Simulation summary

Compound	Symmetry	Functional	Result
HfCuGeAs	No. 129	DFT-r2SCAN	lowest Grüneisen coefficient of Brillouin-zone-centre vibrations with frequencies exceeding 50 cm⁻¹ 1.08; mode Grüneisen parameter of the highest-frequency zone-center phonon 2.31; slope of wavenumber versus pressure for the highest mode at the Brillouin zone centre 3.86 cm⁻¹ per GPa; ω<sub>max</sub>(Γ) without LO-TO splitting 214 cm-1; pressure coefficient of the highest-frequency Raman mode 3.86 cm⁻¹ per GPa; bulk modulus B under hydrostatic conditions 128 GPa
DyCo2Ge2	I4/mmm	DFT-r2SCAN	lowest Grüneisen coefficient of Brillouin-zone-centre vibrations with frequencies exceeding 50 cm⁻¹ 1.39; mode Grüneisen parameter of the highest-frequency zone-center phonon 1.67; slope of wavenumber versus pressure for the highest mode at the Brillouin zone centre 4.01 cm⁻¹ per GPa; ω<sub>max</sub>(Γ) without LO-TO splitting 298 cm-1; pressure coefficient of the highest-frequency Raman mode 4.01 cm⁻¹ per GPa; bulk modulus B under hydrostatic conditions 124 GPa
InGe2Bi	I-42d	r2SCAN+rVV10	lowest Grüneisen coefficient of Brillouin-zone-centre vibrations with frequencies exceeding 50 cm⁻¹ -0.58; mode Grüneisen parameter of the highest-frequency zone-center phonon 1.53; pressure coefficient of the highest-frequency Raman mode 6.94 cm⁻¹ per GPa; slope of wavenumber versus pressure for the highest mode at the Brillouin zone centre 6.94 cm⁻¹ per GPa; ω<sub>max</sub>(Γ) without LO-TO splitting 221 cm-1; bulk modulus B under hydrostatic conditions 49 GPa
CaPtGe<sub>2</sub>	No. 71	DFT-r2SCAN	lowest Grüneisen coefficient of Brillouin-zone-centre vibrations with frequencies exceeding 50 cm⁻¹ -0.04; mode Grüneisen parameter of the highest-frequency zone-center phonon 2.28; slope of wavenumber versus pressure for the highest mode at the Brillouin zone centre 6.17 cm⁻¹ per GPa; ω<sub>max</sub>(Γ) without LO-TO splitting 266 cm-1; pressure coefficient of the highest-frequency Raman mode 6.17 cm⁻¹ per GPa; bulk modulus B under hydrostatic conditions 98 GPa